{"formula": "Re6W2B", "sg": "P-3m1", "xc": "DFT (r2SCAN)", "computed Eg [eV]": 0.00}
{"formula": "Sn2BaLi2Te4", "sg": "R-3m", "xc": "r2SCAN+rVV10", "computed Eg [eV]": 1.46}
{"formula": "Ag3LiSi2O6", "sg": "Pc", "xc": "hybrid DFT (HSE06)", "computed Eg [eV]": 2.31}
{"formula": "Na2S3", "sg": "Cmc21", "xc": "DD-r2SCANH", "computed Eg [eV]": 2.76}
{"formula": "Ga6Rh", "sg": "C2/c", "xc": "DFT (r2SCAN)", "computed Eg [eV]": 0.00}
{"formula": "Li3MgPt4Te4", "sg": "P-43m", "xc": "r2SCAN+rVV10", "computed Eg [eV]": 0.00}
{"formula": "RbBiF4", "sg": "Pnma", "xc": "hybrid DFT (HSE06)", "computed Eg [eV]": 6.24}
{"formula": "AlScCO", "sg": "P-3m1", "xc": "TASK", "computed Eg [eV]": 1.68}
{"formula": "RbZnTiOF5", "sg": "Imma", "xc": "PBE0", "computed Eg [eV]": 5.77}
{"formula": "alpha-BeSO4", "xc": "DD-r2SCANH", "computed Eg [eV]": 12.05}
{"formula": "SnAs2Te4", "sg": "R-3m", "xc": "r2SCAN+rVV10", "computed Eg [eV]": 0.25}
{"formula": "AlHgCsSe3", "sg": "C2/c", "xc": "hybrid DFT (HSE06)", "computed Eg [eV]": 2.87}
{"formula": "AlNb6Sb", "sg": "Pm-3", "xc": "DFT (PBEsol)", "computed Eg [eV]": 0.00}
{"formula": "Bi3Au3La3As", "sg": "R3c", "xc": "hybrid DFT (HSE06)", "computed Eg [eV]": 0.82}
{"formula": "LuBiO3", "sg": "R3c", "xc": "DFT (r2SCAN)", "computed Eg [eV]": 3.48}
{"formula": "SrB2O4", "sg": "P21/c", "xc": "G0W0 with spin-orbit coupling", "computed Eg [eV]": 9.50}
{"formula": "InAgS2", "sg": "R3m", "lab value": "InAgS2 (phase not stated): band gap 1.95 eV", "xc": "DFT (r2SCAN)", "computed Eg [eV]": 1.01}
{"formula": "Ba2GeP4", "sg": "I-42d", "xc": "hybrid DFT (HSE06)", "computed Eg [eV]": 1.38}
{"formula": "Cu3ZrTeI5", "sg": "P31", "xc": "hybrid DFT (HSE06)", "computed Eg [eV]": 1.84}
{"formula": "In3GeO6", "sg": "Ia-3", "xc": "r2SCAN+rVV10", "computed Eg [eV]": 0.00}
{"formula": "CaAlO(BO3)", "sg": "Pccn", "xc": "hybrid DFT (HSE06)", "computed Eg [eV]": 6.59}
{"formula": "Hf4O5N2", "sg": "I4cm", "xc": "hybrid DFT (HSE06)", "computed Eg [eV]": 4.08}
{"formula": "Co3Mn10N13", "sg": "R3m", "xc": "DFT (r2SCAN)", "computed Eg [eV]": 0.00}
{"formula": "Ba2RbGeO4F", "sg": "I4/mcm", "xc": "DFT (r2SCAN)", "computed Eg [eV]": 4.66}